Calculated properties

| Compound | Space group | Method | Bulk elastic modulus [GPa] |
|---|---|---|---|
| A15 GaMo3 | Pm-3n, #223 | r²SCAN | 244 |
| LaSr2Zn9 | R-3m, #166 | r²SCAN | 57 |
| Cu3Mn2O4S4Sr4 | Ibam, #72 | r²SCAN | 93 |
| Na4HgP2 | R-3m | r²SCAN+rVV10 | 27 |